r²SCAN+rVV10 predicts that orthorhombic FeCaBaSe3 (Cmcm) has a mean Ba Bader volume of 27.3 Å³, a mean Ca Bader volume of 13.4 Å³, a mean Fe Bader volume of 14.3 Å³ and a mean Se Bader volume of 35.5 Å³.
r²SCAN+rVV10 gives monoclinic Sn2OF2 (C2/m) a mean Sn Bader volume of 22.7 Å³, a mean O Bader volume of 15.3 Å³ and a mean F Bader volume of 14.6 Å³.
r2SCAN meta-GGA predicts that tetragonal Ga2Mg2Ba (I4/mmm) has a mean Ba Bader volume of 28.9 Å³, a mean Mg Bader volume of 9.7 Å³ and a mean Ga Bader volume of 40.3 Å³.
r2SCAN meta-GGA gives monoclinic Pd3RhBa6 (P21/c) a mean Ba Bader volume of 33.6 Å³, a mean Rh Bader volume of 38.6 Å³ and a mean Pd Bader volume of 43.0 Å³.
r2SCAN meta-GGA predicts that orthorhombic Pt4PdMn3 (Cmmm) has a mean Mn Bader volume of 10.1 Å³, a mean Pd Bader volume of 14.8 Å³ and a mean Pt Bader volume of 18.3 Å³.
r2SCAN meta-GGA gives orthorhombic Cr6UP4 (Pmmn) a mean U Bader volume of 19.1 Å³, a mean Cr Bader volume of 10.9 Å³ and a mean P Bader volume of 17.5 Å³.
r2SCAN meta-GGA gives SrIrAuGa2 (P4/nmm) a mean Sr Bader volume of 18.0 Å³, a mean Ir Bader volume of 27.4 Å³, a mean Au Bader volume of 24.9 Å³ and a mean Ga Bader volume of 15.5 Å³.
r2SCAN meta-GGA predicts that rhombohedral Ga2Ni15Y2 (R-3m) has a mean Y Bader volume of 14.0 Å³, a mean Ni Bader volume of 12.4 Å³ and a mean Ga Bader volume of 12.6 Å³.
r2SCAN meta-GGA predicts that tetragonal AlPd4La2Ge3 (P-4m2) has a mean La Bader volume of 21.6 Å³, a mean Pd Bader volume of 21.8 Å³, a mean Al Bader volume of 9.6 Å³ and a mean Ge Bader volume of 18.0 Å³.
r2SCAN meta-GGA predicts that orthorhombic Au3RhLa2 (Pmm2) has a mean La Bader volume of 21.8 Å³, a mean Rh Bader volume of 22.5 Å³ and a mean Au Bader volume of 26.4 Å³.
r2SCAN meta-GGA predicts that hexagonal PdTc3 (P63/mmc) has a mean Tc Bader volume of 13.9 Å³ and a mean Pd Bader volume of 15.4 Å³.
r2SCAN meta-GGA gives monoclinic MgYbF4 (C2/c) a mean Yb Bader volume of 14.5 Å³, a mean Mg Bader volume of 4.7 Å³ and a mean F Bader volume of 14.2 Å³.
r2SCAN meta-GGA gives hexagonal GaZnSc (P63mc) a mean Sc Bader volume of 11.9 Å³, a mean Zn Bader volume of 18.5 Å³ and a mean Ga Bader volume of 21.8 Å³.
r²SCAN+rVV10 gives C24H24Cl2N8O4Pt (P-1) a mean Pt Bader volume of 19.6 Å³, a mean C Bader volume of 9.5 Å³, a mean O Bader volume of 17.8 Å³, a mean N Bader volume of 14.4 Å³, a mean H Bader volume of 4.6 Å³ and a mean Cl Bader volume of 35.5 Å³.
r2SCAN meta-GGA predicts that monoclinic Bi2YNa3S6 (C2/m) has a mean Na Bader volume of 9.5 Å³, a mean Y Bader volume of 14.6 Å³, a mean Bi Bader volume of 21.5 Å³ and a mean S Bader volume of 32.7 Å³.
r²SCAN+U+rVV10 gives monoclinic IrFe2Cl8 (Cm) a mean Fe Bader volume of 12.1 Å³, a mean Ir Bader volume of 14.7 Å³ and a mean Cl Bader volume of 28.9 Å³.